Computed values

## orthorhombic Zr3CoZn (space group Cmcm)
r²SCAN results
formation energy: -0.13 eV/atom

## orthorhombic Ba3MoOSe4 (space group Pnma)
r²SCAN results
formation energy: -1.89 eV/atom

## TcAg2Zn (space group P-31m)
r²SCAN results
formation energy: -0.01 eV/atom

## monoclinic Cu3Zn2O5 (space group P2)
r²SCAN results
formation energy: -1.08 eV/atom

## cubic KSrTiRuO6 (space group F-43m)
r²SCAN results
formation energy: -2.43 eV/atom

## Fe2MnAl (space group I4/mmm)
r²SCAN results
formation energy: -0.10 eV/atom

## tetragonal bismuth oxide fluoride (space group I41md)
r²SCAN results
formation energy: -1.72 eV/atom

## orthorhombic MgFe2Ni3Sb3 (space group Imm2)
r²SCAN results
formation energy: -0.20 eV/atom

## orthorhombic BeNiCr2O5 (space group Pbam)
r²SCAN results
formation energy: -2.24 eV/atom

## tetragonal CuPdO2 (space group I4122)
r2SCAN+U results
formation energy: -0.77 eV/atom

## BiSnGeO5 (space group C2/c)
r2SCAN+rVV10 results
formation energy: -1.67 eV/atom

## Cu2MnAl Heusler alloy (space group Fm-3m)
r²SCAN results
formation energy: -0.23 eV/atom

## monoclinic Sr7Cu4Tc6O21 (space group P2/c)
r2SCAN+U results
formation energy: -2.22 eV/atom

## orthorhombic SrLa2MnO6 (space group Pmmn)
r2SCAN+U results
formation energy: -3.10 eV/atom

## monoclinic Pd5As3 (space group C2)
r2SCAN+rVV10 results
formation energy: -0.31 eV/atom

## Pd3As2S6 (space group R3)
rev-vdW-DF2 results
formation energy: -0.27 eV/atom

## BiZn2RhO5 (space group Cmcm)
r2SCAN+rVV10 results
formation energy: -1.29 eV/atom

## AgInS2 (space group Cm)
r²SCAN results
formation energy: -0.53 eV/atom

## CoMnSe3 (space group Pmn21)
r2SCAN+rVV10 results
formation energy: -0.47 eV/atom

## hexagonal Fe3Ni2Si3 (space group P63/mcm)
GGA-PBEsol results
formation energy: -0.47 eV/atom

## monoclinic NiGaO3 (space group P21/m)
r2SCAN+U results
formation energy: -1.58 eV/atom

## Co3O4 (space group Fd-3m)
r2SCAN+U results
formation energy: -1.31 eV/atom
experiment: formation enthalpy -207 kcal/mol (298 K)

## monoclinic SmAgUO5 (space group P21/c)
r²SCAN results
formation energy: -2.90 eV/atom

## triclinic ZrWO5 (space group P-1)
r2SCAN+rVV10 results
formation energy: -2.84 eV/atom

## orthorhombic iridium sesquisulfide (space group Pbcn)
r2SCAN+rVV10 results
formation energy: -0.52 eV/atom
experiment: formation enthalpy -56 kcal/mol (298 K)

## tetragonal Sr4SiSe2 (space group I-42d)
r²SCAN results
formation energy: -1.48 eV/atom

## triclinic Hf2MoO6 (space group P-1)
r2SCAN+U results
formation energy: -3.21 eV/atom

## monoclinic LuMgTiH7 (space group C2/m)
r2SCAN+rVV10 results
formation energy: -0.49 eV/atom

## NbCu2 (space group I4/mmm)
r²SCAN results
formation energy: 0.07 eV/atom

## hexagonal SrHf2CoP4 (space group P-6m2)
r²SCAN results
formation energy: -0.98 eV/atom

## triclinic BaHfWO6 (space group P-1)
r²SCAN results
formation energy: -3.14 eV/atom

## orthorhombic LuSc3O6 (space group I212121)
r²SCAN results
formation energy: -3.85 eV/atom